We ran ωB97M(2)//PBE0-D3(BJ) on the gas-phase reaction TeH(NEtMe) → Te + HNEtMe (remark: not checked against measurements; spin-orbit coupling is treated only roughly) and found that its reaction enthalpy change, ΔH_rxn (298 K) is 57.7 kJ/mol.
We ran LAK on r2SCAN geometries on an In atom (with a share of the trapped electrons; neighbours O at 2.14, 2.20, 2.31, 2.52 and 2.54 Å; nearest metal In at 3.04 Å; 2.67 Å from the defect) at interstitial H (charge -1; as a hydroxyl; nearest metals In at 2.4 Å, Ga at 2.5 Å, In at 2.5 Å, In at 2.7 Å and Ga at 3.0 Å) in amorphous In-Ga oxide (In:Ga = 1:1) (remark: such values missed their lab check, which had only other elements; a learned potential made the glass; metals trap two of the electrons, and in HSE06 such forms are almost never as stable as charge +1; includes a lasting rearrangement of the glass; the sign means little, as η is near 1) and found that its C_Q(¹¹⁵In) is -303 MHz and its quadrupolar asymmetry parameter ηQ is 0.94.
We ran r2SCAN + Boltzmann transport with a constant mean free path on TiRuSi (Ima2) (r2SCAN-optimized geometry with lattice parameters c < a < b) (remark: this method missed its lab check; the bands' parts of the mean Hall coefficient nearly cancel, so unequal scattering could change even its sign; so anisotropic that a polycrystal's value can lie far from the mean) and found that its 295 K Hall concentration (unsigned, from the mean Hall coefficient) is 3.60 ×10²² cm⁻³ and its Hall-effect mobility at 295 K per nm of carrier mean free path is 0.499 cm²/(V s).
We ran PBEsol on Ge randomly substituted for Si in NiSi (nickel monosilicide) (Pnma) (concentration 12% on the silicon sublattice, 6.2 per 100 sites overall) and found that its minimum Ge–Ge nearest-neighbor distance is 2.73 angstrom, its minimum interatomic distance r_min for Ge-Si pairs is 2.67 angstrom, its minimum interatomic distance r_min for Ge-Ni pairs is 2.29 angstrom, its minimum Si–Si nearest-neighbor distance is 2.62 angstrom, its minimum interatomic distance r_min for Si-Ni pairs is 2.23 angstrom and its minimum Ni–Ni nearest-neighbor distance is 2.59 angstrom.